{"formula": "BaB2GeO6", "sg": "R-3, rhombohedral", "case": "+1.5% uniaxial strain along [0001]", "xc": "TM", "calculated VBM–CBM gap [eV]": 4.39}
{"formula": "Nb3HfS6", "sg": "R-3, rhombohedral", "xc": "HSE06", "calculated VBM–CBM gap [eV]": 1.13}
{"formula": "Ga2Au3Ba", "sg": "P6/mmm, hexagonal", "xc": "AM05", "calculated VBM–CBM gap [eV]": 0.00}
{"formula": "Ba2LuPO6", "sg": "Fm-3m", "case": "on the lattice of Ba2LuSbO6", "xc": "r²SCAN-L", "calculated VBM–CBM gap [eV]": 2.92}
{"formula": "Ga2NAs", "sg": "P3m1, trigonal", "xc": "PBEsol", "calculated VBM–CBM gap [eV]": 0.00}
{"formula": "SnRuZr", "sg": "P-62m, hexagonal", "xc": "HSE12", "remark": "doubtful", "calculated VBM–CBM gap [eV]": 0.34}
{"formula": "GdMnFeSi2", "sg": "I-4m2", "xc": "HSE06", "calculated VBM–CBM gap [eV]": 0.00}
{"formula": "VRu2Zn", "sg": "P4/mmm", "case": "at 12 GPa", "xc": "HSE06", "calculated VBM–CBM gap [eV]": 0.00}
{"formula": "Rb2H2S", "sg": "C2/c, monoclinic", "xc": "B1WC", "calculated VBM–CBM gap [eV]": 4.33}
{"formula": "AlGaCu4TiSc", "sg": "P4/mmm, tetragonal", "xc": "LAK", "calculated VBM–CBM gap [eV]": 0.00}
{"formula": "cubic perovskite CaCsBr3", "case": "-0.5% uniaxial strain along [001]", "xc": "r2SCAN", "calculated VBM–CBM gap [eV]": 5.20}
{"formula": "TaCo2Si2", "sg": "I4/mmm, tetragonal", "xc": "HISS+SOC", "calculated VBM–CBM gap [eV]": 0.00}
{"formula": "ordered Sn0.25Si0.75", "sg": "R3m, rhombohedral", "xc": "HSE06", "calculated VBM–CBM gap [eV]": 0.69}
{"formula": "chalcopyrite CuGaSe2", "sg": "I-42d", "case": "+1% biaxial strain in the (100) plane, other dimensions held", "xc": "r²SCAN+D4", "calculated VBM–CBM gap [eV]": 0.54, "lab value": "unstrained CuGaSe2 (chalcopyrite, I-42d): band gap 1.68 eV (300 K)"}
{"formula": "ZnAgBaAs2", "sg": "I-4m2, tetragonal", "case": "on the lattice of BaCuZnAs2", "xc": "HISS+SOC", "calculated VBM–CBM gap [eV]": 0.00}
{"formula": "SnNiF6", "sg": "R-3, rhombohedral", "xc": "HSEsol", "calculated VBM–CBM gap [eV]": 5.22}